Ga-Zn-O in the amorphous phase (Ga:Zn at. ratio 1:2), O vacancy (charge +1; the missing O was bonded to 1 Ga and 3 Zn; nearest metals Ga at 1.7 Å, Zn at 1.8 Å, Zn at 2.6 Å, Zn at 2.6 Å and Zn at 3.5 Å) by HSE06 on r²SCAN geometries (remark: not checked against measurements; a learned potential made the glass; this form is never the stable one in HSE06) → root-mean-square width of the entire electron spin resonance spectrum arising from indium, gallium and hydrogen hyperfine interactions 72.9 mT, overall ESR hyperfine broadening from In, Ga and H nuclei (standard deviation σ, single dominant nucleus excluded) 2.1 mT, spin-density participation ratio normalised to a cell of about 160 atoms 0.038
lone He atom on a substrate-free monolayer of hexagonal BN with one vacant N site, the relaxed defect's two sides differ, and one is called the upper by transition-state theory on r²SCAN+rVV10 (remark: not checked against measurements; rough, by a factor of ten or more; no tunnelling) → log10(rate/s⁻¹) for single-pore barrier crossing from the gas (p = 1 bar, T = 25 °C) -56.2, decadic logarithm of the pre-exponential factor for sheet penetration (s⁻¹ per opening, free-gas reference at 1 bar, 25 °C) 5.5, log10(rate/s⁻¹) for single-pore barrier crossing from the gas (p = 1 bar, T = 400 °C) -21.2, decadic logarithm of the pre-exponential factor for sheet penetration (s⁻¹ per opening, free-gas reference at 1 bar, 400 °C) 6.2
gas-phase reaction Te(NEtMe)2 + NH3 → Te(NH2)(NEtMe) + HNEtMe by r²SCAN-D4//PBE0-D3(BJ) (remark: not checked against measurements; the barrier from the reactants' complex may be much higher) → one-step barrier height in enthalpy at 298 K with respect to the free reactants 54.3 kJ mol⁻¹
K + Mo system (two neutral atoms in free space), lowest electronic state identified by scalar-relativistic r²SCAN → highest occupied molecular orbital energy at a separation of 0.25 Å -5.29 eV, highest occupied molecular orbital energy at a separation of 0.3 Å -5.55 eV, highest occupied molecular orbital energy at a separation of 0.35 Å -4.90 eV, highest occupied molecular orbital energy at a separation of 0.4 Å -4.41 eV, highest occupied molecular orbital energy at a separation of 0.45 Å -4.21 eV, highest occupied molecular orbital energy at a separation of 0.5 Å -4.83 eV
180° domain wall on the (10-10) plane in wurtzite CuI, IDB*-type zigzag inversion domain boundary by r²SCAN+rVV10 (remark: not checked against measurements) → polarization change from one side of the DW to the other 53.3 μC/cm²
a-InGaZnO4 at a low density of 5.24 g/cm³, O atom (bonded to 1 In, 1 Ga and 1 Zn at 1.80 to 2.09 Å), defect-free quenched configuration #6 by LAK on r²SCAN geometries (remark: such values missed their lab check; a learned potential made the glass; the sign means little, as η is near 1) → ¹⁷O quadrupolar coupling constant C_Q 4.26 MHz
monoclinic HfO2(-111) hydroxylated to 2.3 bridged and 2.3 terminal OH groups/nm², surface O atom (bonded to H and Hf, and to Zn of the adsorbate; accepting an H bond from O; level with the adsorbate-free surface's top heavy atom) beside intact adsorbed ZnEt2, at a coverage of 0.76/nm² by PBEsol ΔSCF on r²SCAN+rVV10 geometries (remark: its lab check passed, but had no case like this) → O 1s binding energy (referenced to the vacuum level of the adsorbate-free surface, calibrated to one measured line) 536.62 eV, O 1s CLS relative to the substrate component 1.27 eV
the midpoint of the slip by 1/2[1-11] on (110) in a random bcc W0.917Ru0.083 alloy, without segregation by r²SCAN (remark: rough) → out-of-plane expansion at the fault 0.17 angstrom
O at an interstitial site in amorphous In-Zn oxide (In:Zn = 5:1 at. ratio), site with a peroxide configuration at q = 0, O–Zn and O–In bonds of 1.95 and 2.36 Å on one O and 2.12 and 2.15 Å on the other, respectively by HSE (remark: a learned potential made the glass; not checked against measurements, and a related check on crystals missed; a single hole may be bound too weakly; one site in one model) → (0/-) CTL below the CBM -0.41 eV, (-/2-) CTL below the CBM 1.01 eV, acceptor ionization energy (0/-) 2.32 eV, (-/2-) CTL above the VBM 0.90 eV
the reaction SiH2CH3* → CH3* + SiH2* on Sc/Si-terminated ScSi(010) (axes c < a < b) by r²SCAN+rVV10//rev-vdW-DF2 (remark: not checked against measurements; the program warned about an electronic state) → reaction energy with each species adsorbed separately 0.02 eV
Br-covered Ge(100) at 1.6 Br atoms/nm², starting from the clean p(2×2) buckled-dimer surface, reaction Br(g) → Br(surface), cell area 1.28 nm² by r²SCAN+rVV10 (remark: this method missed its lab check on metals) → avg. reaction energy, zero to current coverage -3.19 eV
methylated amorphous SiO2 with 2.8 Si-CH3/nm² and 1.4 OH/nm² (model of SiOCH), reaction O-H* + Ru(C6H6)(chd) → O-Ru(C6H6)(chd·H)* (Ru(C6H6)(chd) = (benzene)(1,3-cyclohexadiene)ruthenium) at a full inhibitor layer of bis(dimethylamino)dimethylsilane (bound by SiMe2(NMe2)2 + H* → SiC4H12N* + C2H7N; 0.7 per nm²), lateral cell area 1.45 nm², under 10 Pa of gas by transition-state theory on HSE06-D3(BJ)//r²SCAN+rVV10 (remark: not checked against measurements; a spectator ligand has slipped on or left its metal; one patch of a glass that a learned potential made; the slab may have a lower form; with estimated vibrations) → lg(r_net / s⁻¹) per site, competing pathways excluded, T = 150 °C -21.2, lg(r_net / s⁻¹) per site, competing pathways excluded, T = 250 °C -17.6, lg(r_net / s⁻¹) per site, competing pathways excluded, T = 350 °C -15.8
hydroxylated monoclinic ZrO2(-111), with 4.5 bridging OH per nm², C atom (bonded to H and 2 C; one of 3 alike) of intact adsorbed pyridine, coverage 0.75 per nm² by PBEsol ΔSCF on r²SCAN+rVV10 geometries (remark: its lab check passed, but had no case like this) → C 1s binding energy (referenced to the vacuum level of the adsorbate-free surface, calibrated to one measured line) 290.40 eV
MoO3(010) (α phase, bare surface), ligand transfer O* + NbF5 → O-NbF4* + F*, which hands F to a top Mo atom (originally bonded to 6 O), cell area 1.29 nm² by transition-state theory on HSE06-D3(BJ)//r²SCAN+rVV10 (remark: not checked against measurements; a higher saddle may lie on the way; a lower path may exist; the slab may be too thin) → base-10 logarithm of the forward rate per unoccupied site in s⁻¹, from the gas at 1 Torr, 150 °C -7.9, base-10 logarithm of the forward rate per unoccupied site in s⁻¹, from the gas at 1 Torr, 250 °C -6.4, base-10 logarithm of the forward rate per unoccupied site in s⁻¹, from the gas at 1 Torr, 350 °C -5.4, log10 of the rate constant (s⁻¹) from the adsorbed state at 150 °C -2.4, log10 of the rate constant (s⁻¹) from the adsorbed state at 250 °C 0.3, log10 of the rate constant (s⁻¹) from the adsorbed state at 350 °C 2.1
gas-phase reaction Sc(N(CH3)2)3 → ScH(N(CH3)2)2 + CH3NCH2 by PBE0-D3(BJ) → size of the transition state's single imaginary frequency 232 cm⁻¹, breaking C-H bond distance at the TS 2.144 angstrom, breaking Sc-N bond distance at the TS 2.239 angstrom, d(Sc–H) at the transition state for the incipient bond 1.931 angstrom
an isolated pair of neutral Fe and Rh atoms, lowest electronic state found, spin-unrestricted by scalar-relativistic MP2 (remark: unlike r2SCAN's) → number of excess majority-spin electrons at a distance of 0.9 Å 1, number of excess majority-spin electrons at a distance of 1.4 Å 1, number of excess majority-spin electrons at a distance of 1.6 Å 1
fluorinated α-Al2O3(0001) with 10.2 F/nm², reaction Al* + 3 F* + 3 Zn(C2H5)2(g) → Al vacancy + Al(C2H5)3(g) + 3 ZnF(C2H5)(g) at a top Al atom (originally bonded to 3 F and 3 O), for a reconstructed variant of the surface, lateral cell area 1.37 nm² by RPBE//r²SCAN+rVV10 (remark: r2SCAN+rVV10 missed its lab check on which materials etch; the starting site has a lower form; the surface has many rebuilt forms, and lower ones may exist) → overall ΔE per removed atom 4.99 eV
the gas-phase dissociative ionization e⁻ + MoO2Cl2 → MoO2Cl + Cl⁺ + 2 e⁻ by ωB97M-V//ωB97X-D3(BJ) (remark: not checked against measurements) → thermochemical threshold Eth(0 K) 17.09 eV
amorphous phase of In-Ga-Zn-O with 1:3:2 cation stoichiometry, Ga atom (bonded to 4 O at 1.82 to 1.92 Å), defect-free quenched configuration #2 by r²SCAN with semicore states (remark: such values missed their lab check; a learned potential made the glass) → ⁷¹Ga NMR quadrupolar coupling parameter C_Q -11.3 MHz
the gas-phase dissociation Ir(EtCp)⁺ → Ir⁺ + EtCp by ωB97M-V//ωB97X-D3(BJ) (remark: not checked against measurements; includes a large, rough spin-orbit shift; a ground state's spin is unsure) → dissociation energy at 0 K 5.58 eV
the gas-phase reaction PbBr2 → PbBr + Br by r²SCAN-D4//PBE0-D3(BJ) (remark: spin-orbit coupling is treated only roughly) → bond dissociation enthalpy, ΔH_298 284.0 kJ mol⁻¹
near-interface oxygen vacancy in a-HfO2/a-InGaZn4O7, 2.9 Å into the amorphous InGaZn4O7 from interface 2, total charge +1, reaction: H in the O vacancy → the vacancy + H on a nearby anion by HISS + transition-state theory with a kT/h prefactor (remark: one path at one site in one model; an end point may not be fully relaxed; may include a change elsewhere in the stack; more than one step, with one saddle converged; not checked against measurements) → log10(kf/s⁻¹) with zero-point energy correction at 125 °C -2.7, log10(kf/s⁻¹) with zero-point energy correction at 400 °C 3.9, log10 of the ZPE-corrected reverse rate constant in s⁻¹ at 125 °C 5.1, log10 of the ZPE-corrected reverse rate constant in s⁻¹ at 400 °C 8.5
glassy In2O3, O atom (bonded to 4 In; 3.38 Å from the defect) at an O vacancy holding two H (charge +2; as one H on metal and a hydroxyl; the missing O was bonded to 4 In; nearest metals In at 2.0 Å, In at 2.3 Å, In at 2.4 Å, In at 3.0 Å and In at 3.7 Å) by LAK on r²SCAN geometries (remark: such values missed their lab check; a learned potential made the glass) → ¹⁷O quadrupolar coupling constant C_Q 2.08 MHz
single oxygen vacancy near the interface between (100)-oriented orthorhombic Hf0.5Zr0.5O2 and the amorphous SiO2 beneath it, 1.8 Å into the amorphous SiO2 from interface 1, total charge 0, reaction: Si-Si + H2 → Si-H + H-Si by HISS (remark: one path at one site in one model; may include a change elsewhere in the stack; the products have a lower arrangement; not checked against measurements) → energy of the final state with respect to the neutral site plus free H2 0.37 eV
trigonal YOF, H_F by DD-RSH-CAM (remark: a charge may not be stable; the carriers may be the host's own) → emission bandwidth at room temperature for hole capture by a center of charge -1 0.75 eV
CF3OCF=CF2 → CF3OCCF2 + F (gas phase), parent molecule: perfluoro(methyl vinyl ether) by PBE0-D3(BJ)//ωB97X-D3(BJ) (remark: not checked against measurements) → ΔE_diss(0 K) 5.16 eV
amorphous phase of In-Ga-Zn-O with 5:1:6 cation stoichiometry, Ga atom (bonded to 4 O; 3.99 Å from the defect) at an O vacancy (charge +2; the missing O was bonded to 2 In and 2 Zn; nearest metals Zn at 1.9 Å, In at 2.2 Å, In at 2.3 Å, Zn at 2.6 Å and Ga at 3.2 Å) by HSE06 on r²SCAN geometries (remark: such values missed their lab check; a learned potential made the glass) → ⁷¹Ga NMR quadrupolar coupling parameter C_Q 19.4 MHz
Ga-Zn-O in the amorphous phase (Ga:Zn at. ratio 5:1), Ga atom (bonded to 4 O at 1.82 to 1.86 Å) (the 3rd highest in coupling of 3 such), defect-free quenched configuration #1 by HSE06 on r²SCAN geometries (remark: such values missed their lab check; a learned potential made the glass) → ⁷¹Ga NMR quadrupolar coupling parameter C_Q -8.3 MHz
zinc blende Al0.67Sc0.33N with Hf on 6.25% of the cation sites and compensating vacancies on 2.08% of the cation sites, stress-free, one quasi-random Al28Sc16Hf3N48 cell by r²SCAN+rVV10 → average AIM (Bader) charge of Al 2.48 e, average AIM (Bader) charge of Sc 1.87 e, average AIM (Bader) charge of Hf 2.27 e, average AIM (Bader) charge of N -2.21 e
anatase-phase TiO2 in which 4 Ga and 4 Sb replace Ti atoms in a cell of 8 formula units, lowest-energy configuration in the search, zero-stress geometry, symmetry P2/c, a ≤ b along the parent anatase axes by r²SCAN+rVV10 (remark: this method missed its lab check) → ω_soft (E ∥ a) 237 cm⁻¹, b-axis soft-mode frequency 237 cm⁻¹, soft-mode wavenumber along c 447 cm⁻¹, fractional soft-mode contribution to ε_ion along a 0.23, fraction of the b-axis ionic permittivity due to the soft mode 0.23, fractional soft-mode contribution to ε_ion along c 0.74
F-terminated Si(100)-(2×1) (one F per dimer atom), one impact of a neutral 35 eV Ar atom, incident along the normal, aimed at a point 0.1 Å from the highest Si atom, on a line that passes 0.59 Å from F 1.5 Å above the top and 0.10 Å from Si at the top, slab at 0 K by r²SCAN molecular dynamics (remark: one trajectory, not a mean) → total kinetic energy of the atoms remaining at the end of the 378 fs trajectory 8.74 eV, final ΔE_pot (t = 378 fs) 12.95 eV, energy dissipated by the damping representing the surrounding solid by the end of the 378 fs run 12.40 eV
interstitial ruthenium impurity in amorphous hydrogenated silicon-rich nitride (SiN:H, 13% H), defect charge +4, EF at mid-gap, mean over cells (lowest-energy site in each) by DD-PBE0 on r²SCAN geometries (remark: not checked against measurements; the glass is a bond-switching model) → solution energy referenced to the isolated Ru atom 0.75 eV